Calculated properties

Within HSE06-D3(BJ)//r2SCAN+rVV10, RuO4 adsorbed on a full inhibitor layer of methanesulfonic acid (bound by MeSO3H + NH2* → CH3SO3* + NH3; 3.4 per nm²), less one molecule per cell, on a-Si₃N₄ slab terminated by NH₂ (4.3 nm⁻²) and NH (4.3 nm⁻²) (1.16 nm² cell) (remark: not checked against measurements; one patch of a glass that a learned potential made; the slab has a lower form) is found to have a molecular adsorption energy (negative if bound) of -0.67 eV.